{"formula": "amorphous InGaZnO4 (cooled at 3 K/ps)", "case": "O atom (bonded to 2 In and 1 Ga; 3.70 Å from the defect) at an O vacancy holding two H (charge +2; as one H on metal and a hydroxyl; the missing O was bonded to 3 Ga; nearest metals Ga at 1.6 Å, Ga at 2.1 Å, Ga at 2.7 Å, Ga at 2.9 Å and In at 3.4 Å)", "xc": "r2SCAN", "remark": "such values missed their lab check; a learned potential made the glass; includes a lasting rearrangement of the glass", "quadrupole coupling C_Q of ¹⁷O [MHz]": 4.43, "field-gradient asymmetry η": 0.20}